DFT results

We ran optB88-vdW on the barium strontium silicide BaSrSi [No. 62] (remark: doubtful: it includes the strain energy of another functional's geometry) and found that its ΔE_f is -0.6 eV per atom.
We ran PBEsol on the (110) surface of magnesium vanadium oxide Mg2V2O7 [No. 12] (film thickness 10.1 Å) and found that its surface energy per unit area is 0.6 J m⁻².